DFT results

compound; space group; theory; bulk modulus [GPa]
Ta3YC4; R-3m; GGA-PBEsol; 279